At the r2SCAN meta-GGA level, PdCuSbS₃ (P2₁2₁2₁) shows an energy above the hull (EAH) of 0.0 meV per atom, an atomization energy per atom of 3.64 eV per atom, a density ρ of 5.35 g/cc and an E_form (SOC) of -0.405 eV per atom.